When a pair made of a missing N atom and Sc replacing Al in AlN (charge -2, spin 1/2, about C1 symmetry, nucleus: Al with 3 N at 1.93 to 1.96 Å, 2.77 Å from the atom with the most spin) is calculated with r2SCAN on HSE06 geometries, the ²⁷Al quadrupolar coupling constant is -8.92 MHz and the spin-up minus spin-down electron count in the atom's Voronoi cell is 0.057 electrons.
When interstitial Co in alpha-Al2O3 (R-3c) (charge +2, spin 3/2, about Ci symmetry, nucleus: Al with 6 O at 1.83 to 2.03 Å, 3.69 Å from the atom with the most spin, mean of 2 alike) is calculated with r2SCAN on HSE06 geometries, the ²⁷Al quadrupolar coupling constant is 2.56 MHz and the spin-up minus spin-down electron count in the atom's Voronoi cell is 0.003 electrons.